formula; symmetry; theory; theoretical band gap [eV]
tetragonal BeMg2Se4Zn; I-42m; hybrid DFT (HSE06); 3.29